Computed values

HfZrO4 [Pc], Cu on the Hf site, polar orthorhombic phase, Hf and Zr in alternate (001) planes, charge -1, spin 1, about C1 symmetry, nucleus: O with 1 Cu at 2.01 Å, 1 Hf at 2.04 Å and 1 Zr at 2.16 Å, 2.01 Å from the atom with the most spin, mean of 2 alike by r2SCAN on HSE06 geometries (remark: in a test radical the isotropic part was over 25% off the all-electron value) -> a_iso(¹⁷O) -29.5 MHz, ¹⁷O anisotropic hfi parameter (A∥ − a)/2 -13.1 MHz
the reaction H2O* → OH* + H* on Cu(111) by optB88-vdW//rev-vdW-DF2 (remark: the same calculation in rev-vdW-DF2 missed its lab check) -> barrier height from the adsorbed reactant to the transition state 1.28 eV, transition-state energy referenced to the vapor-phase reactant 0.96 eV
C in an interstitial site of the (114) symmetric tilt grain boundary about [1-10] in C11b WSi2, solute coverage of one atom per 0.82 nm² by RPBE (remark: not checked against measurements) -> ground-state-site segregation energy from an interstitial site in bulk WSi2 (negative if energetically favourable) -2.64 eV
cubic Y2O3 [Ia-3], missing Y atom, global-minimum configuration found for each charge state by HSE (remark: the supercell may bias an open shell's anisotropy; its two charges lie on unlike sites or axes; not checked against measurements) -> ε(0/-3) − E_VBM at ΔV/V = -1.5% (hydrostatic) 1.854 eV, ε(0/-3) − E_VBM at ΔV/V = +1.5% (hydrostatic) 1.769 eV, Ev-referenced 0/-3 charge-state transition energy at -2% biaxial strain in the (001) plane, most favourable orientation 1.871 eV, Ev-referenced 0/-3 charge-state transition energy at +2% biaxial strain in the (001) plane, most favourable orientation 1.733 eV, thermodynamic transition level (0/-3) relative to the valence band maximum, uniaxial stress along [110] giving -1% strain, energetically preferred orientation 1.835 eV, thermodynamic transition level (0/-3) relative to the valence band maximum, uniaxial stress along [110] giving +1% strain, energetically preferred orientation 1.794 eV
the gas-phase dissociative electron attachment e⁻ + BH2(iPr) → BH2 + iPr⁻ by PBE0-D3(BJ)//ωB97X-D3(BJ) (remark: not checked against measurements) -> thermodynamic energy threshold E_thr at 0 K 4.43 eV
monoclinic P21/c phase of HfO2 with 12.5% of its cations replaced by Al, one adjacent cation plane after another along the c axis of the polar phase, and 3.12% of its O atoms removed for charge neutrality, fully relaxed Hf28Al4O62 supercell by r²SCAN -> mean static dielectric constant at fixed strain 17.4, lowest principal low-frequency permittivity at constant strain, electronic plus ionic 14.8, intermediate principal value of the clamped static dielectric tensor 17.4, highest principal static relative permittivity at constant strain 20.0
CO2(ads) on Co(0001) by optB88-vdW//rev-vdW-DF2 (remark: the same calculation in rev-vdW-DF2 missed its lab check on binding energies) -> Gibbs adsorption energy within the harmonic approximation at 200 °C and 10 Pa 0.73 eV, Gibbs adsorption energy within the harmonic approximation at 300 °C and 10 Pa 0.92 eV, Gibbs adsorption energy within the harmonic approximation at 400 °C and 10 Pa 1.10 eV
gas-phase reaction SiCl(CH3)3 + cyclo[CH2SiH2CH2SiH2] → Si(CH3)3(CH2SiH2CH2SiH2Cl), second reactant: a molecular model of a carbosilane ring of two Si; surface modeled: a low-k organosilicate by transition-state theory with Eckart tunneling on PBE0-D3(BJ)//ωB97X-D3(BJ) (remark: not checked against measurements; another of the model's groups binds in the highest saddle, which may lie too low) -> log10 of the high-pressure-limit rate constant (cm³ molecule⁻¹ s⁻¹) at 100 °C -42.5, log10 of the high-pressure-limit rate constant (cm³ molecule⁻¹ s⁻¹) at 200 °C -36.8, log10 of the high-pressure-limit rate constant (cm³ molecule⁻¹ s⁻¹) at 300 °C -33.0, log10 of the high-pressure-limit rate constant (cm³ molecule⁻¹ s⁻¹) at 400 °C -30.4